First-principles data

| formula | space group | case | functional | remark | result | lab value |
|---|---|---|---|---|---|---|
| triclinic Ag2CdZn3AlGaS8 | P1 | - | BLYP+D3 | - | volume 21.0 Å³ per atom | - |
| Cs2LiAlCl6 | Fm-3m | - | DFT-HSE06 | - | calculated smallest direct gap 5.340 eV | - |
| orthorhombic MgCd3SeTe3 | Pmm2 | under uniaxial strain of +1% in the [010] direction | DFT-PBEsol | doubtful | mean electronic relative permittivity 7.802; long-wavelength refractive index (mean over directions) 2.793 | - |
| orthorhombic GeO2 | Pna21 | - | r²SCAN+D3(BJ) | doubtful: it includes the strain energy of another functional's geometry | formation energy -1.74 eV per atom | GeO2 (phase not stated): formation enthalpy = -580 kJ/mol, or -2 eV/atom (298 K) |
| rhombohedral ZnGePAs | R3m | - | PET-OMat-S (machine-learned potential) | without LO-TO splitting | highest zone-center phonon 356 cm⁻¹ | - |
| Na2TlNbO4 | I-42m | - | GAM | - | lowest optical phonon at the zone centre (negative if imaginary) 49.36 cm⁻¹; mean electronic relative permittivity 3.546; long-wavelength refractive index (mean over directions) 1.883; birefringence (extraordinary less ordinary index) -0.068 | - |
| trigonal Nb3TiC2Sn2 | P3m1 | - | PET-OMAD-S (machine-learned potential) | - | bulk modulus 149 GPa | - |
| rhombohedral InBNP | R3m | external pressure of 5 GPa | DFT-r2SCAN | - | change in volume -3.354 % | - |